According to PET-OMat-S (machine-learned potential), Ta3IrGa5 (P-62m) has a bulk modulus K of 156 GPa. At the DFT (PBEsol) level, LaY2HfO (lanthanum yttrium hafnium oxide) (P4/mmm) shows a bulk modulus K of 80 GPa. At the PET-OMat-S (machine-learned potential) level, KAg3HfSe4 (potassium silver hafnium selenide) (P-43m) shows a bulk modulus K of 28 GPa. At the PET-MAD-S 1.6 (machine-learned potential) level, GaAgCsFrCl6 (F-43m) shows a bulk modulus K of 32 GPa. According to PET-MAD-S 1.6 (machine-learned potential), La2SiO5 (I41/amd) has a bulk modulus K of 124 GPa. At the DFT (PBEsol) level, ZrIn2Si (I4/mmm) shows a bulk modulus K of 99 GPa. At the PET-OMat-S (machine-learned potential) level, Ga4As2PSb (I-4) shows a bulk modulus K of 58 GPa. At the PET-MAD-S 1.6 (machine-learned potential) level, VTi3CN3 (R3m) shows a bulk modulus K of 258 GPa. According to r2SCAN meta-GGA, LaInAlGe2 (lanthanum indium aluminum germanide) (P3m1) has a bulk modulus K of 66 GPa. According to rVV10, W2Re2TeSSe6 (Pm) has a bulk modulus K of 45 GPa. At the MACE-MPA-0 (machine-learned potential) level, Ir4NiAu (P4/mmm) shows a bulk modulus K of 264 GPa. At the DFT-LDA level, Sc2SSe2 (Immm) shows a bulk modulus K of 63 GPa. At the DFT (PBEsol) level, Li2BaSrSb2 (lithium barium strontium antimonide) (P-3m1) shows a bulk modulus K of 34 GPa. According to PET-OMat-S (machine-learned potential), Sr4As2N (I4/mmm) has a bulk modulus K of 43 GPa. According to DFT (PBEsol), Hf2Ti2C (P-3m1) has a bulk modulus K of 128 GPa. According to PET-MAD-S 1.6 (machine-learned potential), Rb2MgCdAs2 (P-4m2) has a bulk modulus K of 26 GPa. At the DFT (PBEsol) level, CaRhSi (calcium rhodium silicide) (P4/nmm) shows a bulk modulus K of 78 GPa. According to MACE-MPA-0 (machine-learned potential), intermetallic Mn3Pb (Fm-3m) (remark: not the ground state) has a bulk modulus K of 79 GPa. According to DFT (PBEsol), V2WSi6 (vanadium tungsten silicide) (C222) has a bulk modulus K of 203 GPa. At the PET-OMat-S (machine-learned potential) level, Pb3GeO8 (R-3) shows a bulk modulus K of 140 GPa. According to DFT (PBEsol), HgZn2S3 (mercury zinc sulfide) (C2) has a bulk modulus K of 63 GPa. According to PET-OMat-S (machine-learned potential), SrAl2S2Se2 (Cccm) has a bulk modulus K of 33 GPa. According to MACE-MPA-0 (machine-learned potential), ordered HgS0.8Te0.2 (P3m1) has a bulk modulus K of 43 GPa. At the DFT (PBEsol) level, CoAgTe4 (P2/m) shows a bulk modulus K of 46 GPa.